* AlN(10-10) (clean surface), surface N atom (bonded to 3 Al, and to C of the adsorbate; level with the adsorbate-free surface's top heavy atom) beside intact adsorbed HCOOH, adsorption density 1.08 nm⁻²: r2SCAN+rVV10 (remark: at best metastable, as a reacted form is lower) distance from N to its nearest bonded Al neighbour 1.86 Å, maximum N–Al bond length 1.92 Å, bond length between surface N and adsorbate C 1.50 Å